DFT results

the intermediate in the aqueous oxidation of the Si-H bond of Si(GeH3)(SiH3)(OH)-H (a cluster model of SiGe) by HO2⁻ (3 further explicit waters, etchant at 1 mol/L, multistep oxidation; at this point: adduct) was studied in ωB97M-V/SMD//B3LYP-D4, where its Si-H Wiberg bond order (bond to the leaving group) equals 0.85, its intrinsic atomic orbital charge on the central Si equals 0.97 e and its intrinsic atomic orbital charge on the leaving H equals -0.20 e. Within ωB97M-V/SMD//B3LYP-D4, the first intermediate in the aqueous cleavage of the Si-H bond of SiH(SiH3)2-H (a cluster model of silicon) by OH⁻ with N(CH3)4⁺ (3 further explicit waters, etchant at 1 mol/L, its parts already together, associative path; at this point: adduct) is found to have a Si-H Wiberg bond order (bond to the leaving group) of 0.89, an intrinsic atomic orbital charge on the central Si of 0.53 e, an intrinsic atomic orbital charge on the leaving H of -0.17 e and a Si-O Wiberg bond order (new bond) of 0.40. Within ωB97M-V/SMD//B3LYP-D4, the second transition state in the aqueous cleavage of the Si-H bond of Si-H on the dimer of a nine-atom cage cut from Si(100) and capped with H (a cluster model of silicon) by HF2⁻ (3 further explicit waters, etchant at 1 mol/L, associative path; at this point: Si-H breaks and H transfer) is found to have a Si-H Wiberg bond order (bond to the leaving group) of 0.36, an intrinsic atomic orbital charge on the central Si of 0.55 e and an intrinsic atomic orbital charge on the leaving H of -0.30 e. the second transition state in the aqueous oxidation of the Si-H bond of SiH(SiH3)2-H (a cluster model of silicon) by H2O2 with F⁻ (3 further explicit waters, etchant at 1 mol/L, its parts already together, multistep oxidation; at this point: H-O forms, Si-H breaks, O-O breaks and H transfer) was studied in ωB97M-V/SMD//B3LYP-D4, where its Si-H Wiberg bond order (bond to the leaving group) equals 0.57, its intrinsic atomic orbital charge on the central Si equals 0.53 e and its intrinsic atomic orbital charge on the leaving H equals -0.21 e. the intermediate in the aqueous oxidation of the Si-H bond of SiH(SiH3)2-H (a cluster model of silicon) by ClO⁻ (3 further explicit waters, etchant at 1 mol/L, multistep oxidation; at this point: adduct) was studied in ωB97M-V/SMD//B3LYP-D4, where its Si-H Wiberg bond order (bond to the leaving group) equals 0.79, its intrinsic atomic orbital charge on the central Si equals 0.33 e, its intrinsic atomic orbital charge on the leaving H equals -0.25 e and its Si-O Wiberg bond order (new bond) equals 0.26. the first transition state in the aqueous oxidation of the Si-H bond of Si(OSiH3)3-H (a cluster model of silicon's native oxide) by H2O2 with NH3 (3 further explicit waters, etchant at 1 mol/L, its parts already together, multistep oxidation; at this point: Si-O forms) was studied in ωB97M-V/SMD//B3LYP-D4, where its Si-H Wiberg bond order (bond to the leaving group) equals 0.85, its intrinsic atomic orbital charge on the central Si equals 1.64 e, its intrinsic atomic orbital charge on the leaving H equals -0.19 e and its Si-O Wiberg bond order (forming bond) equals 0.12. Within ωB97M-V/SMD//B3LYP-D4, the first transition state in the aqueous oxidation of the Si-H bond of Si(OH)F2-H by peracetic acid (3 further explicit waters, etchant at 1 mol/L, multistep oxidation; at this point: Si-O forms and H transfer) is found to have a Si-H Wiberg bond order (bond to the leaving group) of 0.82, an intrinsic atomic orbital charge on the central Si of 1.75 e, an intrinsic atomic orbital charge on the leaving H of -0.22 e and a Si-O Wiberg bond order (forming bond) of 0.28. Within ωB97M-V/SMD//B3LYP-D4, the first transition state in the aqueous cleavage of the Si-H bond of Si(GeH3)(OH)2-H (a cluster model of SiGe) by HF2⁻ (3 further explicit waters, etchant at 1 mol/L, associative path; at this point: Si-F forms and 2 H transfers) is found to have a Si-H Wiberg bond order (bond to the leaving group) of 0.87, an intrinsic atomic orbital charge on the central Si of 1.27 e, an intrinsic atomic orbital charge on the leaving H of -0.20 e and a Si-F Wiberg bond order (forming bond) of 0.19. the first transition state in the aqueous cleavage of the Si-H bond of Si(SiH3)(NH2)(OH)-H (a cluster model of silicon with nitrogen) by HF2⁻ (3 further explicit waters, etchant at 1 mol/L, associative path; at this point: Si-F forms) was studied in ωB97M-V/SMD//B3LYP-D4, where its Si-H Wiberg bond order (bond to the leaving group) equals 0.88, its intrinsic atomic orbital charge on the central Si equals 1.15 e, its intrinsic atomic orbital charge on the leaving H equals -0.19 e and its Si-F Wiberg bond order (forming bond) equals 0.11. the first transition state in the aqueous cleavage of the Si-H bond of SiH(SiH3)2-H (a cluster model of silicon) by water (helped by NH3) (3 further explicit waters, etchant at 1 mol/L, associative path; at this point: Si-O forms and H transfer) was studied in ωB97M-V/SMD//B3LYP-D4, where its Si-H Wiberg bond order (bond to the leaving group) equals 0.92, its intrinsic atomic orbital charge on the central Si equals 0.33 e, its intrinsic atomic orbital charge on the leaving H equals -0.15 e and its Si-O Wiberg bond order (forming bond) equals 0.24. the first intermediate in the aqueous cleavage of the Si-H bond of Si(NH2)3-H (a cluster model of hydrogen-rich nitride or polysilazane) by OH⁻ (3 further explicit waters, etchant at 1 mol/L, associative path; at this point: adduct) was studied in ωB97M-V/SMD//B3LYP-D4, where its Si-H Wiberg bond order (bond to the leaving group) equals 0.73, its intrinsic atomic orbital charge on the central Si equals 1.49 e, its intrinsic atomic orbital charge on the leaving H equals -0.35 e and its Si-O Wiberg bond order (new bond) equals 0.47. the first intermediate in the aqueous cleavage of the Si-H bond of SiH3-H by OH⁻ (3 further explicit waters, etchant at 1 mol/L, associative path; at this point: adduct) was studied in ωB97M-V/SMD//B3LYP-D4, where its Si-H Wiberg bond order (bond to the leaving group) equals 0.80, its intrinsic atomic orbital charge on the central Si equals 0.66 e, its intrinsic atomic orbital charge on the leaving H equals -0.30 e and its Si-O Wiberg bond order (new bond) equals 0.34. the second transition state in the aqueous oxidation of the Si-H bond of Si(NH2)3-H (a cluster model of hydrogen-rich nitride or polysilazane) by HO2⁻ (3 further explicit waters, etchant at 1 mol/L, multistep oxidation; at this point: H-O forms, Si-H breaks, O-O breaks and H transfer) was studied in ωB97M-V/SMD//B3LYP-D4 (remark: probably too high, as this functional overestimates saddles with a long O-O bond), where its Si-H Wiberg bond order (bond to the leaving group) equals 0.49, its intrinsic atomic orbital charge on the central Si equals 1.57 e and its intrinsic atomic orbital charge on the leaving H equals -0.21 e. the intermediate in the aqueous cleavage of the Si-H bond of Si(OH)-H on an edge of a ten-atom cage cut from silicon and capped with H, as on a (100) face (a cluster model of silicon) by F⁻ (3 further explicit waters, etchant at 1 mol/L, associative path; at this point: adduct) was studied in ωB97M-V/SMD//B3LYP-D4, where its Si-H Wiberg bond order (bond to the leaving group) equals 0.84, its intrinsic atomic orbital charge on the central Si equals 1.05 e, its intrinsic atomic orbital charge on the leaving H equals -0.20 e and its Si-F Wiberg bond order (new bond) equals 0.42. Within ωB97M-V/SMD//B3LYP-D4, the second transition state in the aqueous cleavage of the Si-H bond of Si(GeH3)3-H (a cluster model of SiGe) by F⁻ (3 further explicit waters, etchant at 1 mol/L, associative path; at this point: Si-H breaks and H transfer) is found to have a Si-H Wiberg bond order (bond to the leaving group) of 0.15, an intrinsic atomic orbital charge on the central Si of 0.60 e and an intrinsic atomic orbital charge on the leaving H of -0.24 e. Within ωB97M-V/SMD//B3LYP-D4, the second transition state in the aqueous cleavage of the Si-H bond of SiH(SiH3)2-H (a cluster model of silicon) by water (helped by NH3) (3 further explicit waters, etchant at 1 mol/L, associative path; at this point: Si-H breaks and H transfer) is found to have a Si-H Wiberg bond order (bond to the leaving group) of 0.27, an intrinsic atomic orbital charge on the central Si of 0.57 e and an intrinsic atomic orbital charge on the leaving H of -0.28 e.